DFT results

trigonal ordered Mg0.5Cd0.5Te (P3m1), +4.5% shear strain between [1-100] and [0001]
functional: GGA-PBE
mean electron effective mass: 0.11 electron masses

tetragonal Ba2PbWO6 (I4/m), on the lattice of Ba2CaWO6
functional: GGA-PBE
mean electron effective mass: 0.61 electron masses

trigonal In4TeSeS2 (P3m1), +3% biaxial strain in the (0001) plane, other dimensions held
functional: PBE+D3(BJ)
remark: doubtful: the gap is so narrow that the bands may be inverted
mean electron effective mass: 0.17 electron masses

orthorhombic PbGeS2 (Pmc21), -0.5% uniaxial strain along [100]
functional: rev-vdW-DF2
mean electron effective mass: 0.32 electron masses

monoclinic Li2TaNbO6 (C2), +0.5% uniaxial strain along [001]
functional: GGA-PBEsol
mean electron effective mass: 1.76 electron masses

orthorhombic SnGeHf2O8 (Cmm2), at 8 GPa
functional: GGA-PBE
mean electron effective mass: 0.44 electron masses

tetragonal LuAsO4 (I41/amd)
functional: GGA-PBEsol
mean electron effective mass: 0.41 electron masses

trigonal TiO2 (P3121), +0.5% uniaxial strain along [11-20]
functional: PBE+U
mean electron effective mass: 1.44 electron masses
experiment: unstrained TiO2 (anatase, I41/amd): electron mass 1 m_e (smallest effective mass, slightly oxygen-deficient)

AlNbO4 (Cmmm), +1% biaxial strain in the (001) plane
functional: GGA-PBE
mean electron effective mass: 0.84 electron masses

YNbO4 (P21/c), +2.4% uniaxial strain along [001]
functional: revPBE
remark: doubtful: the differences between the cells may be largely numerical noise or rounding
mean electron effective mass: 0.70 electron masses

trigonal ordered MoS1.5Se0.5 (P3m1), +3% biaxial strain in the (0001) plane, other dimensions held
functional: GFN1-xTB (tight binding)
remark: doubtful: it relaxed to a cell whose proportions differ from the given one's by over 8%
mean electron effective mass: 0.80 electron masses

trigonal CsKHfF6 (P3m1)
functional: WC
mean electron effective mass: 0.70 electron masses

wurtzite AlN (P63mc), -0.8% biaxial strain in the (10-10) plane
functional: GGA-PBEsol
mean electron effective mass: 0.30 electron masses

tetragonal GeZrSi2O8 (I-4m2)
functional: GGA-PBE
mean electron effective mass: 0.38 electron masses

rhombohedral RbAsF6 (R-3)
functional: r²SCAN+rVV10+SOC
mean electron effective mass: 0.85 electron masses

rhombohedral LuIn2GaO6 (R3)
functional: vdW-DF
mean electron effective mass: 0.21 electron masses

orthorhombic ordered Ga0.75Al0.25As (Amm2)
functional: RPBE+D3
mean electron effective mass: 0.04 electron masses

hexagonal Sc2InAlO6 (P-6m2)
functional: mBJ
mean electron effective mass: 0.72 electron masses

clausthalite (PbSe), at 1 GPa
functional: LDA (VWN)
remark: doubtful: the gap is so narrow that the bands may be inverted
mean electron effective mass: 0.10 electron masses
experiment: PbSe (Fm-3m) at ambient pressure: electron mass 0.07 m_e (300 K)

K2NaAsCl6 (Fm-3m), at 1 GPa
functional: GGA-PBEsol
mean electron effective mass: 0.51 electron masses

monoclinic Cu2Sc2S3Se (C2), at 0.5 GPa
functional: GLLB-SC
mean electron effective mass: 0.98 electron masses

monoclinic ordered Sn0.75Ge0.25O2 (C2/m)
functional: GGA-PBEsol
mean electron effective mass: 0.18 electron masses

orthorhombic Be3ZnO4 (Amm2), +2.25% uniaxial strain along [010]
functional: GGA-PBE
mean electron effective mass: 0.46 electron masses

monoclinic B6N5P (Cm), +2.4% biaxial strain in the (001) plane, other dimensions held
functional: GFN1-xTB (tight binding)
remark: doubtful
mean electron effective mass: 2.17 electron masses

orthorhombic W2MoO9 (Cmmm), +1.5% uniaxial strain along [001]
functional: GGA-PBE
remark: doubtful
mean electron effective mass: 0.23 electron masses

marcasite FeS2 (Pnnm), +0.8% uniaxial strain along [001]
functional: r²SCAN
remark: doubtful
mean electron effective mass: 1.61 electron masses

tetragonal Sc2AsPO8 (I-4m2), +1% uniaxial strain along [100]
functional: GGA-PBE
remark: doubtful
mean electron effective mass: 0.90 electron masses

YAl3O6 (R3)
functional: GGA-PBE
mean electron effective mass: 0.44 electron masses

cubic ordered Sc0.5In0.5N (Fd-3m)
functional: GGA-PBEsol
mean electron effective mass: 0.27 electron masses

Bi3SbS3Te3 (R3m)
functional: r²SCAN
mean electron effective mass: 0.56 electron masses

orthorhombic Ge2HfTiO6 (Pmm2)
functional: GGA-PBE
mean electron effective mass: 0.47 electron masses

tetragonal Ba2ZrHfO6 (P4/mmm)
functional: GGA-PBE
mean electron effective mass: 0.49 electron masses